AlGaPBi [Cc] by HSE06 → energy of mixing from Al2PBi and Ga2PBi in the I-42d structure 2.843 meV/atom